DFT results

Q: What does LDA give for a neutral Te-on-Sc antisite (13-fold site) in Sc6CoTe2 (P-62m) (27-atom cell, from the pure elements) (remark: doubtful: it includes the strain energy of another functional's geometry)?
A: The formation energy is -0.57 eV.

Task: estimate the r²SCAN+D3(BJ) result for a neutral vacant Cs site (18-fold site) in orthorhombic cesium tribromocuprate(II) (C222$_1$) (40-atom host supercell, chemical potentials taken from the elemental phases) (remark: doubtful: it includes the strain energy of another functional's geometry).
Answer: formation energy 5.08 eV

Task: estimate the PBEsol result for a neutral vacant B site in c-boron nitride (boron-rich, 54 atoms/cell) (remark: doubtful).
Answer: formation energy 8.04 eV

Task: estimate the WC result for a neutral Rh-on-Ru antisite in Zr3RuRh2 (P4/mmm) (24-atom cell, from the pure elements) (remark: doubtful: it includes the strain energy of another functional's geometry).
Answer: formation energy -0.19 eV

Q: What does PBEsol give for a neutral vacant In site (next to 2 P and 2 Sb) in orthorhombic In$_6$NPSb$_4$ (Pmm2) (24-atom host supercell, chemical potentials taken from the elemental phases)?
A: The formation energy is 2.61 eV.

Q: What does HSE06 give for a neutral vacant B site (8-fold site) in orthorhombic MoScB$_2$ (Amm2) (28-atom host supercell, chemical potentials taken from the elemental phases) (remark: doubtful: it includes the strain energy of another functional's geometry)?
A: The formation energy is 2.82 eV.

Q: What does PBEsol give for a neutral vacant Al site (site 2 of 7) in monoclinic Al$_7$As$_2$Sb$_5$ (Cm) (42-atom host supercell, chemical potentials taken from the elemental phases)?
A: The formation energy is 2.61 eV.

Q: What does r²SCAN+SOC give for a neutral vacant Ge site (site 3 of 10) in rhombohedral Ge$_5$Si$_2$ (R3m) (silicon-rich, 42 atoms/cell) (remark: doubtful: it includes the strain energy of another functional's geometry)?
A: The formation energy is 2.79 eV.

Task: estimate the optB88-vdW result for a neutral Ti-on-Hf antisite in trigonal TiHf$_2$S$_2$Se$_4$ (P-3m1) (36-atom host supercell, chemical potentials taken from the elemental phases) (remark: doubtful: it includes the strain energy of another functional's geometry).
Answer: formation energy 0.57 eV

Q: What does r²SCAN give for a neutral vacant Si site (site 4 of 5) in orthorhombic ordered Si$_{0.5}$Sn$_{0.5}$ (Imm2) (tin-rich, 30 atoms/cell) (remark: doubtful)?
A: The formation energy is 1.97 eV.

Task: estimate the HSE06 result for a neutral vacant Zr site (site 3 of 3) in monoclinic Nb$_4$Zr$_3$N$_7$ (Cm) (42-atom host supercell, chemical potentials taken from the elemental phases) (remark: doubtful: it includes the strain energy of another functional's geometry).
Answer: formation energy 2.10 eV

Q: What does PBEsol give for a neutral Ti-on-Al antisite (site 1 of 7) in Ti5Al11 (P4mm) (32-atom cell, Ti-rich)?
A: The formation energy is -0.17 eV.

Q: What does r²SCAN give for a neutral O interstitial in monoclinic AgS$_2$ (P2/c) (sulfur-rich, 24 atoms/cell)?
A: The formation energy is -0.80 eV.

Q: What does SG4 give for a neutral Bi interstitial in Bi (P63/mmc) (32-atom cell, from the pure elements) (remark: doubtful: it includes the strain energy of another functional's geometry)?
A: The formation energy is 0.22 eV.

Q: What does r²SCAN give for a neutral vacant Pt site (site 3 of 3) in orthorhombic Cu$_6$NiPt$_5$ (Immm) (36-atom host supercell, chemical potentials taken from the elemental phases)?
A: The formation energy is 1.62 eV.

Task: estimate the HSE06 result for a neutral vacant Ag site in monoclinic Cu$_9$Ag$_2$Ca (C2/m) (36-atom host supercell, chemical potentials taken from the elemental phases) (remark: doubtful: it includes the strain energy of another functional's geometry).
Answer: formation energy 1.33 eV